DFT results

SrAcON (P4/mmm) | r2SCAN shifted to the HSE06 gap | calculated E_onset − Eg: 0.24 eV | direct absorption edge (α = 10 μm⁻¹): 2.85 eV | α_dir(589 nm): 6.9 per μm | ideal solar cell efficiency η (thickness L = 0.5 μm, direct absorption): 22.7 %
rhombohedral Sr2TeS (R-3m, No. 166) | r2SCAN+rVV10 | calculated Eg^dir (with SOC): 2.54 eV